Computed values

## Zr4NbAu3 (P4/mmm), Pd substituting for Au (8-fold site), 1 in 12
PBEsol results
energy of substitution: -0.12 eV

## MgSc2SnO6 (R3), Cu substituting for Mg, 1 in 4
MS1 results
remark: doubtful: it includes the strain energy of another functional's geometry
energy of substitution: 5.33 eV